First-principles data

formula	case	theory	remark	core-level Hf 4f7/2 binding energy (from the vacuum level of the adsorbate-free surface, calibrated to one measured line) [eV]
hydroxylated monoclinic HfO2 (-111) facet with 2.3 terminal OH and 2.3 μ-OH groups per nm²	surface Hf atom (bonded to 6 O, and to O of the adsorbate; 1.6 Å below the adsorbate-free surface's top heavy atom) beside the adsorbed product of the step Ru(dmbd)(CO)3 → Ru(dmbd)(CO)2* + CO (dmbd = 2,3-dimethylbutadiene), surface coverage 0.76 nm⁻²	HSE06 ΔSCF on r2SCAN+rVV10 geometries	its lab check passed, but had no case like this; its calibration, in a metal, may not carry over; the product may have lower forms; less sure for a transition metal in a compound	21.66